DFT results

We ran r2SCAN meta-GGA on YNiCuGa2 (space group I-4m2) and found that its EFG V_zz (Y) is -0.67 ×10²¹ V/m², its asymmetry parameter of the electric field gradient at Y is 0.00, its EFG V_zz (Ni) is -1.13 ×10²¹ V/m², its asymmetry parameter of the electric field gradient at Ni is 0.00, its magnitude of C_Q(Ni) is 4.43 MHz and its frequency of the uppermost Ni NQR line is 2.21 MHz. We ran r2SCAN meta-GGA on tetragonal TiWZn (space group P4/nmm) and found that its EFG V_zz (Zn) is -2.85 ×10²¹ V/m², its asymmetry parameter of the electric field gradient at Zn is 0.00, its magnitude of C_Q(Zn) is 8.42 MHz and its frequency of the uppermost Zn NQR line is 2.53 MHz. We ran r2SCAN+rVV10 on monoclinic TlI2Br6 (space group C2/c) and found that its EFG V_zz (Tl) is -19.5 ×10²¹ V/m², its asymmetry parameter of the electric field gradient at Tl is 0.22, its EFG V_zz (I) is 134 ×10²¹ V/m², its asymmetry parameter of the electric field gradient at I is 0.59, its magnitude of C_Q(I) is 2224 MHz and its frequency of the uppermost I NQR line is 630 MHz. When hexagonal La2RhPdP2 (space group P-6m2) is calculated with r2SCAN meta-GGA, the EFG V_zz (La) is -4.81 ×10²¹ V/m², the asymmetry parameter of the electric field gradient at La is 0.00, the magnitude of C_Q(La) is 24.0 MHz, the frequency of the uppermost La NQR line is 5.14 MHz, the EFG V_zz (Rh) is 12.9 ×10²¹ V/m² and the asymmetry parameter of the electric field gradient at Rh is 0.00. We ran r2SCAN+rVV10 on orthorhombic Sr2CaRh (space group Cmcm) and found that its EFG V_zz (Sr) is 3.01 ×10²¹ V/m², its asymmetry parameter of the electric field gradient at Sr is 0.45, its magnitude of C_Q(Sr) is 22.2 MHz, its frequency of the uppermost Sr NQR line is 3.64 MHz, its EFG V_zz (Ca) is 2.22 ×10²¹ V/m² and its asymmetry parameter of the electric field gradient at Ca is 0.37. When cubic NH4F (ammonium fluoride) (space group P-43m) is calculated with r2SCAN+rVV10, the EFG V_zz (N) is 0.00 ×10²¹ V/m², the EFG V_zz (H) is 2.53 ×10²¹ V/m², the asymmetry parameter of the electric field gradient at H is 0.00, the magnitude of C_Q(H) is 0.175 MHz, the frequency of the uppermost H NQR line is 0.131 MHz and the EFG V_zz (F) is 0.00 ×10²¹ V/m². When TlPu(AsO4)2 (space group C2/m) is calculated with r2SCAN+U, the EFG V_zz (Tl) is -8.50 ×10²¹ V/m², the asymmetry parameter of the electric field gradient at Tl is 0.07, the EFG V_zz (As) is -12.0 ×10²¹ V/m², the asymmetry parameter of the electric field gradient at As is 0.25, the magnitude of C_Q(As) is 90.5 MHz and the frequency of the uppermost As NQR line is 45.7 MHz. We ran r2SCAN+rVV10 on monoclinic SnNS (space group P21/c) and found that its EFG V_zz (S) is -0.20 ×10²¹ V/m², its asymmetry parameter of the electric field gradient at S is 0.68, its magnitude of C_Q(S) is 0.342 MHz and its frequency of the uppermost S NQR line is 0.184 MHz. We ran r2SCAN meta-GGA on rhombohedral Zn2AlCr3Se8 (space group R-3m) and found that its EFG V_zz (Zn) is 0.34 ×10²¹ V/m², its asymmetry parameter of the electric field gradient at Zn is 0.00, its magnitude of C_Q(Zn) is 1.01 MHz, its frequency of the uppermost Zn NQR line is 0.302 MHz, its EFG V_zz (Al) is -0.199 ×10²¹ V/m² and its asymmetry parameter of the electric field gradient at Al is 0.00. We ran r2SCAN meta-GGA on tetragonal MgWRh2 (space group P4/mmm) and found that its EFG V_zz (Mg) is 0.11 ×10²¹ V/m², its asymmetry parameter of the electric field gradient at Mg is 0.00, its magnitude of C_Q(Mg) is 0.551 MHz, its frequency of the uppermost Mg NQR line is 0.165 MHz, its EFG V_zz (W) is 2.27 ×10²¹ V/m² and its asymmetry parameter of the electric field gradient at W is 0.00. When Cs2TcOF5 (space group I4mm) is calculated with r2SCAN meta-GGA, the EFG V_zz (Cs) is -1.33 ×10²¹ V/m², the asymmetry parameter of the electric field gradient at Cs is 0.12, the magnitude of C_Q(Cs) is 0.110 MHz, the frequency of the uppermost Cs NQR line is 0.024 MHz, the EFG V_zz (Tc) is 15.7 ×10²¹ V/m² and the asymmetry parameter of the electric field gradient at Tc is 0.07. We ran r2SCAN meta-GGA on Sr3Zn2In4 (space group C2/m) and found that its EFG V_zz (Zn) is 4.44 ×10²¹ V/m², its asymmetry parameter of the electric field gradient at Zn is 0.27, its magnitude of C_Q(Zn) is 13.1 MHz and its frequency of the uppermost Zn NQR line is 3.87 MHz. We ran r2SCAN meta-GGA on monoclinic Y3PdSn3 (space group C2/m) and found that its EFG V_zz (Pd) is 4.87 ×10²¹ V/m², its asymmetry parameter of the electric field gradient at Pd is 0.20, its magnitude of C_Q(Pd) is 77.7 MHz and its frequency of the uppermost Pd NQR line is 23.1 MHz. When orthorhombic TiOBr (titanium oxybromide) (space group Pmmn) is calculated with r2SCAN+U+rVV10, the EFG V_zz (Ti) is -1.56 ×10²¹ V/m², the asymmetry parameter of the electric field gradient at Ti is 0.46, the magnitude of C_Q(Ti) is 9.30 MHz, the frequency of the uppermost Ti NQR line is 1.95 MHz, the EFG V_zz (O) is -1.91 ×10²¹ V/m² and the asymmetry parameter of the electric field gradient at O is 0.45. When tetragonal CuHg2GaSe4 (space group I-42m) is calculated with r2SCAN+rVV10, the EFG V_zz (Cu) is 1.80 ×10²¹ V/m², the asymmetry parameter of the electric field gradient at Cu is 0.00, the magnitude of C_Q(Cu) is 9.58 MHz, the frequency of the uppermost Cu NQR line is 4.79 MHz, the EFG V_zz (Ga) is 1.47 ×10²¹ V/m² and the asymmetry parameter of the electric field gradient at Ga is 0.00. We ran r2SCAN meta-GGA on orthorhombic AgCrTiS4 (space group I212121) and found that its EFG V_zz (Ag) is -1.86 ×10²¹ V/m², its asymmetry parameter of the electric field gradient at Ag is 0.47, its EFG V_zz (Cr) is -0.95 ×10²¹ V/m², its asymmetry parameter of the electric field gradient at Cr is 0.28, its magnitude of C_Q(Cr) is 3.46 MHz and its frequency of the uppermost Cr NQR line is 1.75 MHz.